HSE06-D3(BJ)//r2SCAN+rVV10 with a CCSD(T) cluster correction run on Si(100)-(2×1), with one Cl on each dimer atom, etch step (*Si)SiCl3 + Cl(g) → *Si• + SiCl4(g) (Cl• breaking the last Si-Si back bond; once the site has reacted with 2 Cl2; Ge in place of one of the site's Si neighbours), 1.18 nm² cell (remark: not checked against measurements; includes the strain of a crowded layer; without the halogen atom's spin-orbit coupling) finished: adsorption energy of the unreacted molecule (negative = exothermic) = -0.21 eV
HSE06 hybrid DFT run on 4H-silicon carbide, fluorine in an interstitial position next to a phosphorus-for-silicon substitution, in its lowest form at each charge (remark: not checked against measurements) finished: formation energy change ΔE_form of the defect in charge state 0 for a -1.5% hydrostatic change in cell volume = 133 meV, formation energy change ΔE_form of the defect in charge state 0 for a +1.5% hydrostatic change in cell volume = -128 meV, strain-induced shift in formation energy under -2% in-plane biaxial strain on (001), charge state q = 0 = 288 meV, strain-induced shift in formation energy under +2% in-plane biaxial strain on (001), charge state q = 0 = -289 meV, E_form(ε = -1%) − E_form(ε = 0), uniaxial σ ∥ [100], q = 0, lowest-energy orientation = 46 meV, E_form(ε = +1%) − E_form(ε = 0), uniaxial σ ∥ [100], q = 0, lowest-energy orientation = -61 meV
PBEsol + Boltzmann transport with a constant mean free path run on Ca3Au [Pnma, #62], r2SCAN structure, axes c < a < b (remark: the same calculation in r2SCAN missed its lab check; a component's sign depends on the scattering that is assumed) finished: ordinary low-field Hall coefficient R_H for B ∥ a at 295 K (negative for electrons) = 3.35 ×10⁻¹⁰ m³/C, normal Hall coefficient at 295 K (low field along b, negative for n-type conduction) = 0.212 ×10⁻¹⁰ m³/C, low-field ordinary Hall coefficient R_H at 295 K for B ∥ c = 0.887 ×10⁻¹⁰ m³/C, direction-averaged ordinary low-field Hall coefficient R_H at 295 K (negative for electrons) = 1.48 ×10⁻¹⁰ m³/C
PBE0-D3(BJ) run on gas-phase reaction SiMe2(OMe)2 → SiMe2(OMe) + OMe (remark: not checked against measurements) finished: DH_298 (bond dissociation enthalpy) = 472.9 kJ/mol, reaction entropy ΔS_r (298 K, 1 bar) = 182 J/(mol K)
HSE06 hybrid DFT run on single Si vacancy in the near-interface region of SiO2 on (110)-oriented Si, 2.9 Å into the Si from interface 1, at a site bonded to 4 Si, Fermi level at the VBM of Si, against Si (remark: one site in one model; not checked against measurements) finished: E_f (q = 0) = 3.77 eV, E_f (q = -1) = 4.45 eV
B3LYP-D4/C-PCM with no outer waters run on triply charged cation [Fe(C3H4N2)2(H2O)4]³⁺ in water, octahedral, sextet, ligand bound by 2 ring N, protonated at ring N ×2; ligand, in any protonation state: imidazole finished: highest ν_harm = 3807 cm-1
PBE0-D3(BJ)//ωB97X-D3(BJ) run on electron-impact ion-pair formation from gas-phase W(NH2) giving W⁺ + NH2⁻ (remark: not checked against measurements; a ground state's spin is unsure) finished: thermochemical onset at 0 K = 10.73 eV
r2SCAN+rVV10 run on rutile-structured TiO2, (111) film strained 50% of the way to the lattice of RhO2, space group C2/m (remark: not checked against measurements; its symmetry isn't settled) finished: mean Ti–X distance (X = bonded atom) = 1.949 Å, shortest nearest-neighbour bond length at Ti sites = 1.907 Å, effective coordination number of Ti = 6, maximum displacement d_max of Ti from its ideal site = 0.08 Å, maximum displacement d_max of O from its ideal site = 0.01 Å
B3LYP-D4/C-PCM with no outer waters run on aqueous species RuF5(OH)²⁻, octahedral, triplet finished: O–H distance for the bond involving the most positive hydrogen atom = 0.972 Å, zero-point vibrational energy = 59.8 kJ/mol, CN(Ru) = 6
r2SCAN with a full core hole run on underdense amorphous InGaZnO4 of density 5.53 g/cm³, O atom (neighbours Ga at 1.85 Å (which has 4 O), Zn at 1.92 Å (4 O), In at 2.14 Å (5 O), Zn at 2.42 Å (3 O); 2.54 Å from the defect) at an O vacancy (charge 0; the missing O was bonded to 1 Ga and 2 Zn; nearest metals Zn at 1.7 Å, Ga at 1.9 Å, Zn at 2.5 Å, Zn at 3.3 Å and Ga at 3.8 Å), 1 eV broadening, energy scale calibrated to ZnO's measured peak (remark: not checked against measurements; a learned potential made the glass; it may ionize in a larger cell) finished: absolute height of the 1st of 4 peaks in the oxygen K-edge absorption spectrum = 1.10 Mb, peak absorption cross section at the oxygen K edge (2nd peak out of 4) = 1.11 Mb, σ_abs at the 3rd of 4 O K-edge peaks = 0.65 Mb, O K-edge absorption cross section at the 4th of 4 peaks = 0.43 Mb
ωB97X-D3(BJ) run on gaseous ZrCl4(PMe3)⁺, doublet, cation of: tetrachloro(trimethylphosphine)zirconium finished: θ_max(Cl–Zr–P) = 179 degrees
scalar-relativistic CCSD(T) run on two-atom system of uncharged Ca and Sn in free space, lowest electronic state found, head-on collision, by centre-of-mass energy (remark: not checked against measurements) finished: distance of closest approach at 1 eV = 2.317 Å, distance of closest approach at 3 eV = 2.124 Å, distance of closest approach at 10 eV = 1.768 Å, distance of closest approach at 30 eV = 1.456 Å, distance of closest approach at 100 eV = 1.131 Å, distance of closest approach at 300 eV = 0.847 Å